With v2-sregTM, we obtain for a (100)-oriented slab of SrInAlTe4 (strontium indium aluminum telluride) (≈12-Å-thick layer, indices in the ordered crystal's lattice basis) an ionization energy of 5.63 eV.
With HSEsol, we obtain for the (110) surface of BaCa3Se4 in P4/mmm (15.3 Å film) an ionization energy of 4.97 eV.
Calculations on a (100)-oriented surface of Ca2ZrO4 (calcium zirconium oxide) in Pbam (thickness t = 14.2 Å) with HISS yield an ionization energy of 7.22 eV.
With mBEEF, we obtain for a (110)-oriented surface of As1 Bi1 Se1 in Pnma (thickness t = 5.2 Å) an ionization energy of 4.63 eV.
Calculations on the (100) surface of InGaTe3 in C2 (6.4 Å film) with HISS+SOC yield an ionization energy of 5.95 eV.
Calculations on a (11-20)-oriented surface of BaCo2F6 (barium cobalt fluoride) in P-31m (thickness t = 8.0 Å) with r2SCAN+rVV10 yield an ionization energy of 5.34 eV.
Calculations on a (100)-oriented surface of Zn2CdTe3 (zinc cadmium telluride) in Cmc2_1 (thickness t = 19.7 Å) with optB86b-vdW yield an ionization energy of 5.36 eV.
Calculations on a (11-20)-oriented surface of Ge1 O6 Sr1 Te1 in P312 (thickness t = 10.2 Å) with DFT (r2SCAN) yield an ionization energy of 7.10 eV.
With rSCAN, we obtain for the (010) surface of Tl2PdHgCl6 in C2/m (10.2 Å film) an ionization energy of 6.52 eV.
With DFT (r2SCAN), we obtain for a (001)-oriented surface of F1 Fe1 O3 Te1 in P2_1/c (thickness t = 6.2 Å) (remark: not the ground state) an ionization energy of 5.56 eV.
Calculations on a (110)-oriented surface of Li2CaI4 (lithium calcium iodide) in C2/m (thickness t = 8.6 Å) with DFT (PBEsol) yield an ionization energy of 6.51 eV.
With HSEsol, we obtain for a (010)-oriented surface of K2AuAgO4 (potassium gold silver oxide) in Amm2 (thickness t = 6.4 Å) an ionization energy of 4.99 eV.
Calculations on a (110)-oriented surface of YScIn2N4 (yttrium scandium indium nitride) in P4mm (thickness t = 11.7 Å) with MS0 yield an ionization energy of 3.83 eV.
Calculations on a nanosheet of At2 Pb1 in P6_3mc (1-layer slab) with rVV10 yield an ionization energy of 5.99 eV.
Calculations on a nanosheet of Tl2ReBr6 (thallium rhenium bromide) in C2/m (2 monolayers) with HSEsol (remark: not the ground state) yield an ionization energy of 6.61 eV.
With DFT (r2SCAN), we obtain for a (100)-oriented surface of Al1 In4 P2 Sb3 in C2 (thickness t = 4.9 Å) an ionization energy of 4.60 eV.
Calculations on a (100)-oriented surface of ordered GaAs0.8Sb0.2 in I-4 (thickness t = 18.2 Å) with hybrid DFT (HSE06) yield an ionization energy of 4.91 eV.
With r2SCAN+D3(BJ), we obtain for a nanosheet of Hf2SnS6 (hafnium tin sulfide) in P-31m (3 monolayers) an ionization energy of 6.85 eV.
Calculations on a (010)-oriented surface of Hg2 Mg1 S1 Se2 in Cmc2_1 (thickness t = 3.6 Å) with DFT (r2SCAN) yield an ionization energy of 5.78 eV.
With DFT (PBEsol), we obtain for a nanosheet of Ga3 In1 S1 Se3 an ionization energy of 5.98 eV.
With HISS, we obtain for a (010)-oriented surface of CdGa4Bi4S (cadmium gallium bismuth sulfide) in R3m (thickness t = 4.4 Å) an ionization energy of 5.07 eV.
With DFT (PBEsol), we obtain for a (100)-oriented surface of BeHgZnS3 (beryllium mercury zinc sulfide) in Imm2 (thickness t = 5.6 Å) an ionization energy of 5.57 eV.
With revTPSS, we obtain for a nanosheet of Sn3PtS8 (tin platinum sulfide) in P2/m (2 monolayers) an ionization energy of 6.47 eV.
With DFT (PBEsol), we obtain for a (010)-oriented surface of S1 Se2 Zn3 in Cc (thickness t = 17.6 Å) an ionization energy of 5.73 eV.